First-principles data

Task: estimate the r²SCAN result for the barium zirconium niobium oxide Ba<sub>2</sub>ZrNbO<sub>6</sub> in Fm-3m, no. 225.
Answer: volume 14.3 Å³/atom

Task: estimate the PBEsol result for the Pd-Ag-Ga compound Pd<sub>2</sub>AgGa in P4/mmm, no. 123.
Answer: volume 14.8 Å³/atom